Simulation summary

Compound & Symmetry & Case & Method & Remark & Result \\
\hline
Cl_i defect in amorphous In-Ga oxide, cation ratio In:Ga = 1:2 & - & E$_F$ = E$_{CBM}$, with respect to ½Cl$_2$, site geometry at charge -1: chloride ion, d(Cl–Ga) = 2.27 and 2.61 Å & r²SCAN & a learned potential made the glass; not checked against measurements; one site in one model & formation energy in charge state -1 -0.64 eV \\
dissociative attachment process e + BBr$_3$ → Br + BBr$_2$⁻ in the gas phase & - & - & CCSD(T)//ωB97X-D3(BJ) & not checked against measurements & thermodynamic energy threshold E$_{thr}$ at 0 K 2.47 eV \\
aqueous conversion of [Ce(OH)(H2O)8]²⁺ (capped square antiprismatic, doublet) to [Ce(OH)(H2O)6]²⁺ (pentagonal bipyramidal, doublet) & - & stoichiometry completed with H₂O(l) & ωB97M-V/SMD//B3LYP-D4 with 12 explicit outer waters and a learned potential's vibrations & not checked against measurements; unsure by about 10 kJ/mol & standard-state Gibbs free energy change (25 °C) 0.0 kJ/mol \\
O_i in amorphous InGaZnO$_4$ with a low mass density of 5.24 g/cm³ & - & site with a peroxide configuration at q = 0, O–Ga and O–Zn bonds of 1.89 and 2.11 Å on one O and 1.93 and 2.18 Å on the other, respectively, E$_F$ at the CBM, referenced to ½O$_2$ & r²SCAN & a learned potential made the glass; not checked against measurements, and a related check on crystals missed; a single hole may be bound too weakly; one site in one model; a lower form of another sort isn't counted; the holes would rather be in the valence band & formation energy in charge state -1 0.20 eV \\
hydrogenated amorphous silicon carbonitride (SiCN:H) with 39% H (modelled as Si36N22C28H54) & - & reaction Si-CH3 + H2S → Si-SH + CH4 of one molecule with one Si-CH3 bond, at one 1.86 Å bond picked as typical, with the attacked Si bonded to 2 N and 2 C, and the leaving C to 3 H and 1 Si at angles of 110°, 111° and 112° to the bond, in the product & r2SCAN+rVV10 & the glass is a bond-switching model & Bader atomic charge Q of the attacked silicon centre 2.94 e; Bader charge q of the S from the incoming molecule -0.72 e \\
hexagonal molybdenum phosphide & P$\bar{6}$m2, no. 187 & Al in solid solution, chemical potentials bounded by the elemental phases or spontaneous vacancy formation, competing compounds not considered & r²SCAN & this method missed its lab check; this route is in doubt & Mo-rich equilibrium activation enthalpy of diffusion via V_Mo, with its most stable site as the zero of energy 7.93 eV; equilibrium activation energy for diffusion by the Mo vacancy mechanism, relative to its most stable site (P-rich limit) 4.54 eV \\
IrCl(CO)$_3$ adsorbate on the Al/Ir-terminated IrAl(110) facet & - & - & detailed balance with unit sticking on RPBE//rev-vdW-DF2 & the same calculation in rev-vdW-DF2 missed its lab check on binding energies; some starts fell apart, so it may be short-lived & log10 k$_{des}$ (s⁻¹) at 200 °C 4.9; log10 k$_{des}$ (s⁻¹) at 300 °C 7.4; log10 k$_{des}$ (s⁻¹) at 400 °C 9.0 \\
zinc-blende Si$_{0.5}$Ge$_{0.5}$ & - & point defect N$_{Si}$, ordered alloy, 0 charge state, T$_d$ symmetry & PBEsol at r2SCAN's lattice & the cell may be too small; may depend on the cell's size and k-points & interatomic distance d_N–Ge from the defect N, averaged over 4 adjacent Ge atoms 2.129 angstrom \\
amorphous Si3N4 with 4.3 NH2 and 4.3 NH per nm² & - & tetrakis(dimethylamido)hafnium adsorbed on a full inhibitor layer of butyltrihydroxysilane (bound by Si(nBu)(OH)3 + NH2* → SiC4H11O3* + NH3; 3.4 per nm²), 1.16 nm² cell & rev-vdW-DF2//r2SCAN+rVV10 & not checked against measurements; one patch of a glass that a learned potential made; the slab has a lower form & molecular ΔE$_{ads}$ (negative for binding) -0.67 eV \\
removal of C$_2$H$_4$ from gaseous Fe(C$_2$H$_4$)(CO)$_3$ to leave Fe(CO)$_3$ & - & - & ωB97M-V//ωB97X-D3(BJ) & not checked against measurements; a ground state's spin is unsure & bond dissociation energy D_0 1.12 eV \\
the aqueous cleavage of the Si-Si bond of SiH(OH)2-SiH3 (a cluster model of silicon) by water & - & 3 further explicit waters, in pure water, direct path with no adduct & r2SCAN-D4/SMD//B3LYP-D4 & this method missed its lab check; in ωB97M-V/SMD it lies below a neighboring minimum, so is no barrier from that side & Gibbs free energy change from the isolated reactants to the second transition state (involving 2 H transfers) at 25 °C 47.0 kJ/mol \\
an isolated pair of neutral Mo and La atoms & - & lowest electronic state found, relative to the separate atoms & scalar-relativistic Hartree-Fock & not checked against measurements & interaction potential at an internuclear distance of 0.8 Å 655.9 eV; interaction potential at an internuclear distance of 0.9 Å 419.4 eV; interaction potential at an internuclear distance of 1 Å 272.8 eV; interaction potential at an internuclear distance of 1.1 Å 176.5 eV; interaction potential at an internuclear distance of 1.2 Å 114.9 eV; interaction potential at an internuclear distance of 1.3 Å 74.87 eV \\
one Au atom on free-standing pristine monolayer MoS$_2$ in the 1H phase, under 6% biaxial tension & - & adsorbed state, relaxed & r2SCAN+rVV10 & this method missed its lab check & atom-to-midplane distance of the sheet 3.67 angstrom \\
gas-phase dissociative ionization e⁻ + Sn(hmds) → Sn + hmds⁺ (rearranged) + 2 e⁻ & - & hmds: bis(trimethylsilyl)amido & PBE0-D3(BJ)//ωB97X-D3(BJ) & not checked against measurements; an atom's spin-orbit lowering may be too small & thermodynamic energy threshold E$_{thr}$ at 0 K 8.80 eV \\
V_Ga point defect in a suspended GaTe monolayer & - & - & rev-vdW-DF2 & such values missed their lab check & ε(+/0) − E$_v$ -0.18 eV; E$_c$ − ε(+/0) 1.63 eV; CTL (+1/0) w.r.t. vacuum -5.68 eV; ε(0/-) − E$_v$ 0.63 eV; E$_c$ − ε(0/-) 0.83 eV; CTL (0/-1) w.r.t. vacuum -4.87 eV \\
transition state of the gas-phase ligand exchange Ir(acac)(CO)2 + BH3 → IrH(CO)2 + BH2OC(CH3)(CHC(CH3)(O)) & - & singlet path, step 1 of 2; acac: acetylacetonate & ωB97X-D3(BJ) & - & magnitude of the imaginary vibrational frequency 118 cm-1; sum of Hirshfeld charges on the atoms of the first reactant 0.30 e \\